DFT results

crystal	space group	case	method	remark	result
YTaGe	P4/nmm	-	GGA-PBEsol	-	volume 20.5 Å³ per atom
ZrSnO4	I-4m2	+0.8% biaxial strain in the (001) plane	r²SCAN	-	volume 14.2 Å³ per atom
Mg2AlSi	Amm2	-	r²SCAN	-	formation energy -0.01 eV per atom
Li₃SbSe₄	I4̄2m	-	r2SCAN+D3(BJ)	-	formation energy -0.89 eV per atom
TiAgAl3	P3m1	on the lattice of TiCuAl3	r²SCAN	-	density of states within about 0.2 eV of the Fermi level 0.537 states/eV per atom; Drude plasma energy (mean over directions) 4.817 eV; Drude plasma energy (in the basal plane) 4.102 eV; Drude plasma energy (along c) 5.996 eV; resistivity times mean free path, ρλ (mean over directions) 11.21 10⁻¹⁶ Ω m²; resistivity times mean free path, ρλ (in the basal plane) 15.10 10⁻¹⁶ Ω m²
Mg4ZnSe5	R3m	-	r2SCAN+D4	-	theoretical band gap 2.58 eV
NbZr₂C	Cmcm	under biaxial strain of +1% in the (010) plane	GGA-PBEsol	without LO-TO splitting	highest zone-center phonon frequency 496 cm⁻¹
CrFe4Pt	F-43m	-	PBEsol+DMFT	-	largest lasting moment of a d shell in the paramagnet 3.940 μB; largest instantaneous moment of a d shell 4.106 μB
BaSr₂NbSn₂O₉	P3m1	-	MACE-MPA-0 (machine-learned potential)	-	formation energy -2.53 eV per atom
Sr₂Ni₂Ru₂SiGe₃	C2	-	PET-OMat-S (machine-learned potential)	-	volume 18.5 Å³ per atom
Zr₂VMn	R3̄m	-	GGA-PBEsol	-	density of states within about 0.4 eV of the Fermi level 1.272 states/eV per atom; shear modulus (Hill average) 41.51 GPa; Young's modulus (Hill average) 112.8 GPa; elastic constant C11 183.9 GPa; elastic constant C12 102.3 GPa; elastic constant C13 111.2 GPa
InGa₃P₃Sb	P3m1	under biaxial strain of -1.6% in the (112̄0) plane	GGA-PBEsol	without LO-TO splitting	highest zone-center phonon frequency 377 cm⁻¹
TiPtS₄	P3̄m1	-	r2SCAN+D3(BJ)	-	volume 19.1 Å³ per atom
LiCdPSe₄	I4̄	-	PET-OMat-S (machine-learned potential)	-	formation energy -0.50 eV per atom
Gd3GaO	Pm-3m	-1.2% uniaxial strain along [001]	MACE-MPA-0 (machine-learned potential)	not the ground state	lowest optical phonon at the zone centre (negative if imaginary) 78.13 cm⁻¹
Li₂MgGeS₂Se₂	C2	-	PET-OMAD-S (machine-learned potential)	-	bulk modulus 39 GPa